Computed values

Q: What does GGA-PBEsol give for LaBiAl₂O₆ [#123]?
A: The m_e* is 0.40 m_e.

Task: estimate the GGA-PBE result for K2TaNbO6 [R3m] (+3% biaxial strain in the (0001) plane).
Answer: m_e* 1.61 m_e

Task: estimate the GGA-PBEsol result for ordered Ba₀.₅Sr₀.₅ZrO₃ [#123].
Answer: m_e* 0.48 m_e

Q: What does PBE+D3 give for In₂GeSiO₇ [#8] (+3.6% biaxial (001) strain at constant perpendicular cell length)?
A: The m_e* is 0.26 m_e.

Q: What does GGA-PBEsol give for SiGe3O8 [Immm] (at 4.5 GPa)?
A: The m_e* is 0.30 m_e.

Q: What does GLLB-SC give for K₂MgHfO₄ [#12]?
A: The m_e* is 0.98 m_e.

Q: What does GGA-PBEsol give for a free-standing 2D crystal of ordered Hf₀.₅Zr₀.₅Se₂ (remark: doubtful: the gap is so narrow that the bands may be inverted)?
A: The m_e* is 0.27 m_e.

Task: estimate the r²SCAN result for beta-MgCl₂ [#164] (+0.5% equibiaxial strain in (0001)).
Answer: m_e* 0.38 m_e

Task: estimate the GGA-PBE result for CaPbTi₂O₆ [#25] (P = 2.5 GPa) (remark: doubtful).
Answer: m_e* 0.89 m_e

Task: estimate the revPBE result for FeAlN₂O₈ [#5] (remark: doubtful).
Answer: m_e* 4.84 m_e

Task: estimate the GGA-PBE result for LaBiFe2O6 [R3] (-1.5% biaxial strain in the (11-20) plane) (remark: doubtful).
Answer: m_e* 2.40 m_e

Task: estimate the GLLB-SC result for SiPCl [#1] (uniaxial strain ε = +1.6% along [001]) (remark: doubtful).
Answer: m_e* 0.98 m_e

Task: estimate the GLLB-SC result for Zr₃Si₃N₈ [#6].
Answer: m_e* 0.75 m_e

Task: estimate the GGA-PBE result for GaY₂BN₄ [#156].
Answer: m_e* 0.16 m_e

Q: What does LDA give for GaAlN2 [P3m1] (on the lattice of InAlN2)?
A: The m_e* is 0.17 m_e.

Task: estimate the GGA-PBEsol result for PbMgFeH₆ [#216] (P = 8 GPa).
Answer: m_e* 0.69 m_e

Q: What does GGA-PBE give for ordered Hf₀.₅Ti₀.₅SiO₄ [#119] (-2.4% equibiaxial strain in (001)) (remark: doubtful)?
A: The m_e* is 3.14 m_e.

Q: What does GGA-PBE give for ordered In₀.₅Ga₀.₅S [#187]?
A: The m_e* is 0.16 m_e.

Q: What does PBE+D4 give for cinnabar-type HgSe [P3221]?
A: The m_e* is 1.02 m_e.
Experimentally, HgSe (zinc blende, F-43m) has an electron mass of 0.03 m_e.

Task: estimate the revPBE result for LuBiAl2O6 [P4/mmm].
Answer: m_e* 0.34 m_e

Q: What does r²SCAN give for ordered In₁.₅Ga₀.₅O₃ [#146] (+2% biaxial (0001) strain at constant perpendicular cell length)?
A: The m_e* is 0.18 m_e.

Q: What does r2SCAN+rVV10 give for Sn9Si3O16 [C222] (+3% biaxial strain in the (001) plane, other dimensions held)?
A: The m_e* is 0.58 m_e.

Q: What does GGA-PBE give for WMoSSe3 [P3m1]?
A: The m_e* is 0.54 m_e.

Q: What does LDA give for LuTaO₄ [#115] (remark: doubtful)?
A: The m_e* is 0.65 m_e.